## amorphous SiO2 with 4.1 OH groups/nm², surface O atom (bonded to H and Si, and to Hf of the adsorbate; donating an H bond to O; 0.4 Å below the adsorbate-free surface's top heavy atom) beside intact adsorbed Hf(OiPr)4, at a coverage of 0.34/nm²
r2SCAN ΔSCF on r2SCAN+rVV10 geometries results
remark: its lab check passed, but had no case like this; one small patch, and a learned potential made the glass; the surface is metastable, as it has a lower form; at best metastable, as a reacted form is lower
core-level O 1s binding energy (from the vacuum level of the adsorbate-free surface, calibrated to one measured line): 538.38 eV
core-level O 1s binding-energy shift (relative to the substrate's own line): 0.18 eV
initial-state part of the O 1s shift (relative to the substrate's own line): 0.13 eV
final-state (screening) part of the O 1s shift (relative to the substrate's own line): 0.05 eV

## monoclinic HfO2 (space group P21/c), Lu on Hf's site next to interstitial Cu, charge +2, atom: O with 1 Cu at 1.82 Å, 2 Hf at 2.18 Å and 1 Lu at 2.30 Å, 1.8 Å from the defect
DFT-r2SCAN results
Bader charge of O (ground state): -1.17 e
change in the Bader charge of O (from the perfect crystal): 0.13 e